r2SCAN predicts that a (101)-oriented surface of tetragonal Ba2In3Pd4Sn (space group P-4m2) (Ba termination above PdSn) has an electron work function of 2.73 eV.
r2SCAN gives a (100)-oriented surface of cubic Cr3NNb3 (space group Fd-3m) (a half-occupied layer of Cr2N2 termination above 2 Cr) an electron work function of 4.12 eV.
r2SCAN predicts that a (20-1)-oriented surface of monoclinic P3Tc2 (space group C2/m) (TcP termination above TcP) has an electron work function of 4.26 eV.
r2SCAN gives a (101)-oriented surface of tetragonal CoLaSb2 (space group P4/nmm) (Sb termination above CoSb) an electron work function of 4.28 eV.